dipolar dissociation (DD) channel e⁻ + GeHF2Cl → Cl⁻ + [GeHF2]⁺ + e⁻ (gas phase) / CCSD(T)//ωB97X-D3(BJ) (remark: not checked against measurements) / Eth (thermochemical, 0 K) 9.57 eV
gas-phase dissociation GeH(OMe)2⁺ → Ge(OMe)2⁺ (rearranged) + H / ωB97M-V//ωB97X-D3(BJ) (remark: not checked against measurements) / dissociation energy (T = 0 K) 2.86 eV
a-Si3N4 with 4.3 NH2/nm² and 4.3 NH/nm², reaction [C4H11N]* + HfCl4 → [C4H11N]·HfCl4* at a full inhibitor layer of butylamine (bound by BuNH2 → C4H11N*; 1.7 per nm²), 1.16 nm² cell / optB88-vdW//r2SCAN+rVV10 (remark: not checked against measurements; an unconfirmed saddle; its edge-sharing tetrahedra may be unusually reactive; one patch of a glass that a learned potential made; the reference layer relaxed to a lower form; the slab has a lower form) / apparent barrier (transition state vs. separated reactants) -0.90 eV / activation energy from the adsorbed state 1.46 eV
amorphous mixed oxide of indium, gallium and zinc in the atomic proportions 10:1:1, O atom (bonded to 3 In; 3.53 Å from the defect) at an O vacancy holding one H (charge -1; as H on metal; the missing O was bonded to 3 In; nearest metals Ga at 1.6 Å, In at 2.1 Å, In at 2.1 Å, In at 2.2 Å and In at 3.9 Å) / HSE06 on r2SCAN geometries (remark: such values missed their lab check; a learned potential made the glass; it may ionize in a larger cell; metals trap two of the electrons, and in HSE06 such forms are almost never as stable as charge +1) / ¹⁷O quadrupole coupling constant (C_Q) -4.72 MHz
β-Ga2O3 (space group C2/m), P on O's site, charge 0, spin 1/2, on the O site with 3 Ga at a mean 1.91 Å, about Cs symmetry, nucleus: O with 4 Ga at 1.85 to 2.18 Å, 2.89 Å from the atom with the most spin / HSE (remark: this charge is never the stable one) / ¹⁷O A_iso -15.4 MHz / ¹⁷O dipolar hyperfine coupling T (A∥ = a_iso + 2T) -3.74 MHz / ¹⁷O NQCC -2.38 MHz / EFG asymmetry parameter η 0.14 / integrated spin magnetization in the atom's Voronoi volume 0.021 electrons / s-projected spin magnetization within the atom's PAW sphere 0.002 electrons
Ir(111) surface reaction H* + Zn(C2H5)* → C2H6* + Zn* / harmonic transition-state theory on rev-vdW-DF2 (remark: this method missed its lab check on barriers) / log10(kf/s⁻¹) at 200 °C, per site at unit coverages 1.8 / log10(kf/s⁻¹) at 300 °C, per site at unit coverages 3.6 / log10(kf/s⁻¹) at 400 °C, per site at unit coverages 4.9 / log10 of the reverse rate coefficient in s⁻¹ per surface site at 300 °C, for unit coverages of the reacting species 3.5
baddeleyite (zirconium dioxide), Hg-on-Zr substitution (Hg_Zr), net spin 1 μB at charge -3 and 0 μB at charge -4 / HISS (remark: one charge is never the lowest (negative U); it has rearranged away from the named sites; this method missed its lab check) / (3−/4−) transition level above the valence band 4.47 eV / (3−/4−) transition level below the conduction band 1.67 eV
reaction TiCl4(g) + 7/3 Al(CH3)3(g) + 7/2 H2(g) → TiAl(s) + 4/3 AlCl3(g) + 7 CH4(g) / RPBE//rev-vdW-DF2 (remark: this method missed its lab check, putting depositions too far uphill) / ΔE_rxn (electronic) -4.90 eV / Gibbs reaction energy at 200 °C, all gases at 1 bar each -4.57 eV / Gibbs reaction energy at 300 °C, all gases at 1 bar each -4.62 eV / Gibbs reaction energy at 400 °C, all gases at 1 bar each -4.64 eV
one-electron reduction of [Ir(OH)3(H2O)3]⁺ to [Ir(OH)3(H2O)3] in aqueous solution / r2SCAN-D4/SMD//B3LYP-D4 with no outer waters and a literature proton hydration energy (remark: the same calculation in ωB97M-V/SMD missed its lab check; the method's mean absolute error on like measurements is 0.26 V) / standard electrode potential vs SHE 0.14 V
single N-for-O substitution in amorphous-phase InGaZnO4, at an O site originally bonded to Zn at 1.92 Å, Zn at 1.95 Å, In at 2.09 Å, Zn at 2.22 Å / HSE (remark: a learned potential made the glass; not checked against measurements, and a related check on crystals missed; the RPA puts such levels lower in energy; one site in one model) / (+/−) transition level below the conduction band 0.76 eV
SiC (space group F-43m), recoiling C atom, bonded to 4 Si, 184-atom cell at 0 K, kicked along [0.17 -1 0.01], 48° from pointing at a bonded neighbour, on a line that passes 0.7 Å from the C atom 4.3 Å ahead, one trajectory after a recoil of 20.6 eV / r2SCAN molecular dynamics / kinetic energy of the primary knock-on atom at 2.51 fs 18.21 eV / kinetic energy of the primary knock-on atom at 3.17 fs 17.00 eV / kinetic energy of the primary knock-on atom at 5.3 fs 12.91 eV / kinetic energy of the primary knock-on atom at 7.76 fs 9.82 eV / kinetic energy of the primary knock-on atom at 10.54 fs 8.40 eV / kinetic energy of the primary knock-on atom at 16.77 fs 4.85 eV
vitreous SrTiO3, reaction Ti-O + H2O → Ti-OH + H-O of one molecule with one Ti-O bond, at one 1.87 Å bond picked as typical, with the attacked Ti bonded to 4 O, and the leaving O to 2 Ti and 2 Sr at angles of 89°, 91° and 136° to the bond / PBE0-D3(BJ) on r2SCAN+rVV10 geometries (remark: barely checked against measurements; a learned potential made the glass; other bonds change too; probably about 0.2 eV too low, to judge by coupled cluster on molecules; the search is unsure in glasses with a metal; leaves out any barrier to the bond's final parting; a higher saddle may lie on the way) / ΔE‡ (relative to the separated gas molecule and glass) 0.55 eV
the reaction RuCp2* → Ru(Cp)* + (Cp)* on Ru(10-15) precovered with 1.8 (Cp) per nm², 1.69 nm² cell / rev-vdW-DF2 (remark: the barrier may be too high, as the path starts above the reactants' lowest state) / Ru-C separation at the saddle point for the dissociating bond 2.83 Å / magnitude of the imaginary frequency at the transition state in the rigid-slab approximation 71 cm⁻¹ / net QTAIM charge on the adsorbate in the transition state -0.78 e / zero-point energy correction to the forward activation energy -0.08 eV
7-cation-layer free-standing (100) slab of NaCl-type MgO (Fm-3m), 3×3 cell, bare, doped with 1 Ca for Mg per 79 Å² cell, dopants in the outermost cation layer / r2SCAN+rVV10 (remark: this method missed its lab check) / segregation energy from the film's middle (negative if favorable) -1.107 eV per Ca
adsorbate-free CoSi2(111) cut to expose an intact Si-Co-Si sandwich layer, intact adsorbed AlEt3, coverage 0.91 per nm² / r2SCAN on r2SCAN+rVV10 geometries (remark: at best metastable, as a reacted form is lower) / work function with the adsorbate present 4.69 eV
monoclinic P21/c phase of Hf0.5Zr0.5O2 with 3.12% uncompensated vacancies on the O sublattice, clamped to the polar phase's (111) plane at 0% biaxial strain, in its own lowest orientation, one quasi-random Hf16Zr16O62 cell / DFT-LDA (remark: not checked against measurements; the monoclinic phase is strongly distorted) / min(apc, bpc, cpc) 5.033 Å / pseudocubic lattice parameter bpc, with apc ≤ bpc ≤ cpc 5.134 Å / length of the longest pseudocubic cell edge 5.310 Å
clean (0001)-oriented α-Al2O3 surface, O atom (bonded to C, and to Al of the surface; accepting an H bond from O) of intact adsorbed acetylacetone (enol), coverage 0.73 per nm² / r2SCAN on r2SCAN+rVV10 geometries (remark: at best metastable, as a reacted form is lower; less sure, as electrons probably drifted into a level that the hole pulls down) / O Bader charge (core-hole state, incl. hole charge) -0.78 e / increase in the adsorbate's Bader electron population with the core hole (an overestimate of the charge transfer) 0.23
gas-phase dissociative electron attachment e⁻ + SiCpCl → SiCp⁻ (rearranged) + Cl / CCSD(T)//ωB97X-D3(BJ) (remark: not checked against measurements; a ground state's spin is unsure) / Eth (thermochemical, 0 K) 3.72 eV
O-vacancy defect near the interface of an amorphous Al2O3 film on amorphous InGaZnO4, 3.8 Å into the amorphous InGaZnO4 from interface 1, at a site bonded to 3 Ga / HSE (remark: one site in one model) / spin-only total magnetic moment of the supercell, charge state 0 0.00 Bohr magnetons / nearest Ga–Ga spacing across the vacancy for q = 0 2.59 Å
the gas-phase reaction Hf(OiPr)4 → HfH(OiPr)3 + Me2CO / ωB97M(2)//PBE0-D3(BJ) (remark: not checked against measurements; the saddle lies below the separated products) / HTS − H_reactants at 298 K, single step 180.4 kJ mol⁻¹
intermediate state in Si-O bond cleavage by NH2O⁻(aq) in SiO2 represented by the cluster Si(OH)2F-OSiH3, 3 further explicit waters, etchant at 1 mol/L, associative path; at this point: adduct / ωB97M-V/SMD//B3LYP-D4 / Si-O Wiberg bond order (bond to the leaving group) 0.66 / intrinsic atomic orbital (IAO) charge on the Si center 1.89 e / IAO atomic charge on the departing O atom -1.03 e
bare Mo(110), reaction [C6H5N]H* + Hf(NMe2)4 → [C6H5N]Hf(NMe2)3* + HNMe2 (Hf(NMe2)4 = tetrakis(dimethylamido)hafnium) at a full inhibitor layer of aniline (bound by aniline → C6H6N* + ½ H2; 2.6 per nm²), 1.54 nm² cell / r2SCAN+rVV10 / atoms-in-molecules (AIM) charge of the reacting H atom at the transition state 0.44 e / atoms-in-molecules (AIM) charge of the reacting Hf atom at the transition state 2.46 e
gaseous PtH2⁻, anion of: platinum dihydride / ωB97M-V//ωB97X-D3(BJ) / GS spin multiplicity 2
the reaction CHOH* → COH* + H* on Si-terminated C49-TiSi2(021) (axes a < c < b) / optB88-vdW//rev-vdW-DF2 (remark: not checked against measurements) / ΔEr (each adsorbed species calculated separately) 0.03 eV
As substituting for Si at the Σ3 (111)[1-10] symmetric tilt grain boundary in fluorite NiSi2, one solute atom per 0.88 nm² / r²SCAN (remark: not checked against measurements) / effect of solute on work of separation, per solute atom, Rice-Wang (positive = cohesion-enhancing, negative = embrittling), ground-state solute site on either fracture surface -0.12 eV / change in ideal work of separation per area, solute in its most stable free-surface site on either side -0.02 J m⁻² / surface segregation energy from a substitutional site in bulk NiSi2, solute at its most stable site on either fracture surface (negative if bound) -1.21 eV
SiHOC(CF3)(CHC(CF3)(O)) on Rh(211) / rev-vdW-DF2 (remark: some starts fell apart, so it may be short-lived) / intramolecular Si–H bond length of the adsorbed species 1.50 Å / r_max(C–F), adsorbate-internal bonds 1.37 Å
Si vacancy at the Ca-terminated CaSi(110) surface (CrB structure), ideal cut, lowest-energy termination / GGA-PBEsol (remark: the same calculation in r2SCAN missed its lab check on pure metals' adatoms; its lowest form is Ca vacancy plus Ca on Si's site; uses lower magnetic states in which it wasn't relaxed; this ideal face wouldn't be stable in equilibrium) / Em⊥, migration barrier perpendicular to the [001] direction 1.51 eV / Arrhenius activation energy for diffusion (formation + migration) at right angles to [001], stoichiometric material at 300 °C 2.11 eV / transition-state energy relative to the unreconstructed defect for migration perpendicular to [001] 1.31 eV
Si(001)/SiO2 system, Si dangling bond (backed by three Si, a model of the Pb1 centre) with added F near the interface, 0.7 Å into the Si from interface 2 / r²SCAN (remark: one site in one model; the site was built around H, so may be tight; a lower structure may be missing; not checked against measurements) / binding energy with respect to atomic F (positive = exothermic binding), q = 0 → 0 5.76 eV / energy gained on binding a free fluorine atom when the Fermi level lies at the valence band maximum of silicon 5.76 eV / dissociation energy to release a free F atom with the Fermi level at midgap of Si (positive if bound) 5.76 eV / E_bind (isolated F atom reference, EF = E_CBM(Si), > 0 if bound) 5.70 eV
hexagonal La2O3 (space group P-3m1), Ag on La's site / DD-RSH-CAM (remark: this charge state isn't settled) / Ag–O nearest-neighbour bond length for charge +4 1.96 Å / Ag off-site displacement, q = +4 0.84 Å / Ag–O nearest-neighbour bond length for charge +3 1.96 Å / Ag off-site displacement, q = +3 1.07 Å
monoclinic hafnia, In-on-Hf substitution (In_Hf) / r2SCAN with HSE06 band edges + a polaron self-interaction correction (remark: a charge may not be stable; the host's gap may be too narrow; the carriers probably lie mostly on the host's atoms; this method missed its lab check) / (+/0) donor level above the valence band 0.70 eV / (+/0) donor level below the conduction band 4.99 eV / (0/−) acceptor level above the valence band 0.85 eV / (0/−) acceptor level below the conduction band 4.83 eV
α-quartz silicon dioxide, Nb-on-Si substitution (Nb_Si), charge -1, spin 1, about C2 symmetry, nucleus: O with 2 Si at 1.61 to 1.63 Å, 3.4 Å from the atom with the most spin, mean of 2 alike / PBEsol on HSE06 geometries / ¹⁷O A_iso -2.95 MHz / ¹⁷O dipolar hyperfine coupling T (A∥ = a_iso + 2T) -0.36 MHz / ¹⁷O NQCC -5.19 MHz / integrated spin magnetization in the atom's Voronoi volume 0.013 electrons
polar orthorhombic (space group No. 29) ZrO2 co-substituted with Gd (6.25% of cation sites) and Ge (3.12% of cation sites) plus compensating O-site vacancies (1.56% of O sites), stress-free, one quasi-random Zr29Gd2GeO63 cell, single domain, axis 1 the long one and 3 along the polarization as counted from fluorite / DFT-LDA (remark: not checked against measurements; functionals disagree widely) / piezoelectric stress coefficient e33 -1.70 C/m²